Simulation summary

the Mo2Nb(10-10) surface in P-3m1 (5.3 Å slab) was studied in WC (remark: doubtful: the cells may differ in a second way, such as a distortion that only some of them made, so their differences needn't come from the stated change), where its density of states within about 0.2 eV of the Fermi level equals 1.129 states/eV per atom.
Within LDA, a thin (001)-oriented layer of Co3Se4 (~11 Å thick, outermost Se replaced by Te) is found to have a density of states within about 0.2 eV of the Fermi level of 0.881 states/eV per atom.
the MnV(110) surface in Pm-3m (8.0 Å slab) was studied in PBE (remark: doubtful), where its density of states within about 0.2 eV of the Fermi level equals 1.022 states/eV per atom.
the tetragonal Si2W(001) surface in I4/mmm (15.6 Å slab) was studied in PBE, where its density of states within about 0.2 eV of the Fermi level equals 0.357 states/eV per atom.
A 2D sheet of NbS2 in R-3m (2-layer) was studied in PBE+D3(BJ), where its density of states within about 0.2 eV of the Fermi level equals 0.579 states/eV per atom.
Within PBE, CSi3 in R3m is found to have a density of states within about 0.2 eV of the Fermi level of 0.227 states/eV per atom and a mean Fermi velocity of 8.108 10⁵ m/s.
A 2D sheet of S4SnTi in C2/m (2-layer) was studied in PBE+rVV10L (remark: doubtful), where its density of states within about 0.2 eV of the Fermi level equals 0.136 states/eV per atom.
Within vdW-DF-cx, the Al(110) surface (8.5 Å slab) is found to have a density of states within about 0.2 eV of the Fermi level of 0.551 states/eV per atom.